Simulation summary

HSE06 run on ordered Ge0.25Si0.75 (Fmm2), uniaxial [001] strain of -1.5%, laterally clamped finished: calculated min. direct gap = 0.713 eV
r2SCAN run on Ti4VCN4 (R3m), +1% uniaxial strain along [0001] finished: calculated energy gap = 0.00 eV
GFN1-xTB (tight binding) run on ordered Si0.125Ge0.875 (Amm2) finished: cell volume per atom = 24.0 Å3/atom
PBEsol run on ordered W0.5Mo0.5O3 (I4/mmm), ε_biax = -1.5% in the (100) plane finished: unit cell dimension c = 14.99 Å, mass per unit volume = 5.794 g/cm3, average distance from each atom to its closest neighbor = 1.875 Å, d_min(W–first shell) = 1.861 Å, largest W–ligand distance in the first coordination shell = 1.906 Å, lattice strain perpendicular to the (100) planes = 1.209 %
PBE+D3 run on ordered SnS1.5Se0.5 (Pm) finished: calculated min. direct gap = 1.075 eV
PBEsol run on BiNiO3 (P4mm) finished: cell volume per atom = 11.2 Å3/atom
MACE-MPA-0 (machine-learned potential) run on AlGa2In2P5 (R3m) finished: cell volume per atom = 23.1 Å3/atom
PBE run on Mn2SbP4 (Pnma) finished: total magnetic moment per atom = 0.00 μB per atom